{"formula": "orthorhombic potassium metaarsenate", "sg": "No. 19", "xc": "r2SCAN meta-GGA", "shortest As–O distance [Å]": 1.64, "shortest K–O distance [Å]": 2.72}
{"formula": "orthorhombic Y2CoRhGa4", "sg": "No. 38", "xc": "r2SCAN meta-GGA", "shortest Co–Ga distance [Å]": 2.48, "Ga–Ga nearest-neighbor distance [Å]": 2.52, "shortest Rh–Ga distance [Å]": 2.57, "shortest Y–Rh distance [Å]": 2.84, "shortest Y–Co distance [Å]": 2.90}
{"formula": "hexagonal Hf2TiZn6", "sg": "No. 191", "xc": "r2SCAN meta-GGA", "Zn–Zn nearest-neighbor distance [Å]": 2.44, "shortest Ti–Zn distance [Å]": 2.88, "shortest Hf–Zn distance [Å]": 2.91}
{"formula": "tetragonal Ta3Ge2", "sg": "No. 127", "xc": "r2SCAN meta-GGA", "Ge–Ge nearest-neighbor distance [Å]": 2.59, "shortest Ta–Ge distance [Å]": 2.62}
{"formula": "monoclinic RbUO2(AsO4)", "sg": "No. 15", "xc": "r2SCAN meta-GGA", "shortest As–O distance [Å]": 1.68, "shortest U–O distance [Å]": 1.80, "shortest Rb–O distance [Å]": 2.90}
{"formula": "CsGaMo2O8", "sg": "P-3m1", "xc": "r2SCAN meta-GGA", "shortest Mo–O distance [Å]": 1.72, "shortest Ga–O distance [Å]": 1.95, "shortest Cs–O distance [Å]": 3.28}
{"formula": "tetragonal PaInPb2", "sg": "No. 123", "xc": "r2SCAN meta-GGA", "shortest In–Pb distance [Å]": 3.34, "shortest Pa–Pb distance [Å]": 3.34}
{"formula": "MgTa4Se8", "sg": "P63/mmc", "xc": "r2SCAN meta-GGA", "shortest Ta–Se distance [Å]": 2.56, "shortest Mg–Se distance [Å]": 2.69}
{"formula": "orthorhombic YFe2CmO6", "sg": "No. 26", "xc": "r²SCAN+U", "shortest Fe–O distance [Å]": 2.00, "shortest Y–O distance [Å]": 2.25, "closest curium–oxygen separation [Å]": 2.31}
{"formula": "monoclinic CsBC2F8", "sg": "No. 11", "xc": "r2SCAN meta-GGA", "shortest C–F distance [Å]": 1.36, "shortest B–F distance [Å]": 1.41, "shortest Cs–F distance [Å]": 3.03}
{"formula": "tetragonal Na2LiCoF6", "sg": "No. 87", "xc": "r²SCAN+U", "shortest Co–F distance [Å]": 1.84, "shortest Li–F distance [Å]": 1.97, "shortest Na–F distance [Å]": 2.37}
{"formula": "tetragonal germanium", "sg": "No. 136", "xc": "r2SCAN meta-GGA", "Ge–Ge nearest-neighbor distance [Å]": 2.46}
{"formula": "tetragonal TaNiPtCu", "sg": "No. 119", "xc": "r2SCAN meta-GGA", "shortest Ni–Cu distance [Å]": 2.68, "shortest Ta–Ni distance [Å]": 2.68, "shortest Ta–Pt distance [Å]": 2.68}
{"formula": "orthorhombic Eu3RuO7", "sg": "No. 63", "xc": "r2SCAN meta-GGA", "shortest Ru–O distance [Å]": 1.95, "shortest Eu–O distance [Å]": 2.23}
{"formula": "trigonal BaMgPt2Ga2", "sg": "No. 164", "xc": "r2SCAN meta-GGA", "shortest Pt–Ga distance [Å]": 2.55, "shortest Mg–Pt distance [Å]": 2.87, "shortest Ba–Ga distance [Å]": 3.54}
{"formula": "tetragonal Pd9Pt2Ag", "sg": "No. 123", "xc": "r2SCAN meta-GGA", "Pd–Pd nearest-neighbor distance [Å]": 2.76, "shortest Pd–Pt distance [Å]": 2.76, "shortest Pd–Ag distance [Å]": 2.77}
{"formula": "monoclinic KGaPu2Cl8", "sg": "No. 10", "xc": "r²SCAN+rVV10", "shortest Pu–Cl distance [Å]": 2.84, "shortest Ga–Cl distance [Å]": 3.06, "shortest K–Cl distance [Å]": 3.09}
{"formula": "tetragonal Hf2Ir2Au", "sg": "No. 127", "xc": "r2SCAN meta-GGA", "shortest Hf–Ir distance [Å]": 2.68, "shortest Ir–Au distance [Å]": 2.95}
{"formula": "triclinic C13H19NO2", "sg": "No. 2", "xc": "r²SCAN+rVV10", "shortest H–N distance [Å]": 1.03, "shortest C–H distance [Å]": 1.09, "shortest C–O distance [Å]": 1.22, "C–C nearest-neighbor distance [Å]": 1.35}
{"formula": "rhombohedral Ba2CaV2O8", "sg": "No. 166", "xc": "r2SCAN meta-GGA", "shortest V–O distance [Å]": 1.67, "shortest Ba–O distance [Å]": 2.47, "shortest Ca–O distance [Å]": 2.57}
{"formula": "monoclinic Na2NbOF5", "sg": "No. 8", "xc": "r2SCAN meta-GGA", "shortest Nb–O distance [Å]": 1.74, "shortest Nb–F distance [Å]": 1.96, "shortest Na–F distance [Å]": 2.24}
{"formula": "orthorhombic CrNiAs", "sg": "No. 62", "xc": "r2SCAN meta-GGA", "shortest Ni–As distance [Å]": 2.32, "shortest Cr–As distance [Å]": 2.53}
{"formula": "monoclinic Mg4AgGa", "sg": "No. 12", "xc": "r2SCAN meta-GGA", "shortest Mg–Ag distance [Å]": 2.85, "shortest Mg–Ga distance [Å]": 2.86}
{"formula": "CsCeReN4", "sg": "P21/m", "xc": "r2SCAN meta-GGA", "shortest Re–N distance [Å]": 1.77, "shortest Ce–N distance [Å]": 2.33, "shortest Cs–N distance [Å]": 3.06}